We ran r2SCAN on amorphous SrTiO<sub>3</sub> with one added Cu atom (midgap Fermi level) (remark: not checked against measurements; a learned potential made the glass) and found that its stable charge state q is 1 e.

We ran HSE06 on r²SCAN geometries on an extra Ru atom in amorphous GeSe2 (Fermi level at mid-gap) (remark: not checked against measurements; a learned potential made the glass; the guest binds to a flaw of the glass in some cells) and found that its stable charge state q is 0.00 e.

When interstitial silicon atom at the Frank partial dislocation bounding an extrinsic stacking fault in Si (silicon) [#227] (Burgers vector 1/3⟨111⟩, line along ⟨110⟩, fault plane (111), core structure: 5/7 ring, with every atom fourfold, one defect per 15.4 Å of line) is calculated with HSE06 on r²SCAN geometries (remark: not checked against measurements), the most stable charge state at the dislocation core with the Fermi level at mid-gap is 0.00 e, the equilibrium charge state q in the bulk for E<sub>F</sub> = E<sub>VBM</sub> + E<sub>g</sub>/2 is 2 e, the charge transition level ε(+2/+1) in the bulk, relative to the VBM is 0.70 eV, the charge transition level ε(+1/0) in the bulk, relative to the VBM is 0.76 eV and the charge transition level ε(0/-1) in the bulk, relative to the VBM is 0.96 eV.

When amorphous Si<sub>2</sub>N<sub>2</sub>O with one added Ga atom (midgap Fermi level) is calculated with DD-PBE0 on r²SCAN geometries (remark: not checked against measurements; a learned potential made the glass; the guest binds to a flaw of the glass in some cells), the stable charge state q is 1 e.

We ran r²SCAN+rVV10 on r²SCAN geometries on an extra Sb atom in amorphous SiO2 (Fermi level at mid-gap) (remark: not checked against measurements; a learned potential made the glass) and found that its stable charge state q is 0.00 e.

When interstitial H at the perfect screw dislocation in Ge (germanium) [#227] (Burgers vector 1/2⟨110⟩, line along ⟨110⟩, core structure: glide set, reconstructed with a double period, one defect per 16.1 Å of line) is calculated with HSE06 on r²SCAN geometries (remark: not checked against measurements; an electronic state is unsure), the lowest-formation-energy charge state in the dislocation core, E<sub>F</sub> − E<sub>V</sub> = 48% of E<sub>g</sub> is 0.00 e, the most stable charge state in the bulk with the Fermi level 48% of the way up the gap is 1 e, the charge transition level ε(+1/0) at the dislocation core, relative to the bulk VBM is 0.28 eV, the charge transition level ε(0/-1) at the dislocation core, relative to the bulk VBM is 0.38 eV and the charge transition level ε(+1/-1) in the bulk, relative to the VBM is 0.47 eV.

We ran HSE06 on r²SCAN geometries on amorphous Ga<sub>2</sub>O<sub>3</sub> with one added Ru atom (midgap Fermi level) (remark: not checked against measurements; a learned potential made the glass) and found that its stable charge state q is 3 e.

We ran HSE06 on r²SCAN geometries on amorphous HfO<sub>2</sub> with one added Ru atom (midgap Fermi level) (remark: not checked against measurements; a learned potential made the glass) and found that its stable charge state q is 2 e.